Formula & Symmetry & Functional & Result \\
\hline
Ba2InTaS6 & P21/c & r2SCAN+rVV10 shifted to the HSE06 gap & long-wavelength index of refraction 2.94; high-frequency dielectric constant ε∞ 8.65; real refractive index (589 nm) 3.76; Δn (long-wavelength limit) 0.023; Δn at 589 nm 0.090; energy at which direct absorption first reaches 1 per micrometre 1.89 eV \\
orthorhombic LaIn5 & Immm & r2SCAN & mean Bader charge on lanthanum atoms 1.26 e; mean Bader charge on indium atoms -0.25 e \\